DFT results

r²SCAN+rVV10 predicts that O substituting for Te in rhombohedral Bi₃SbTe₆ (No. 166) (ordered alloy, Wyckoff 6c, site NN: 3 Bi, d_avg = 3.07 Å) has a nearest-neighbor O-Bi distance (charge state 0) of 2.31 Å and a displacement of O from the lattice site in charge state 0 of 1.25 Å.